compound; symmetry; case; method; remark; surface energy γ [J m⁻²]
MoFe2B4(001) surface; Immm; 12.5 Å slab; DFT-r2SCAN; doubtful: it includes the strain energy of another functional's geometry; 2.06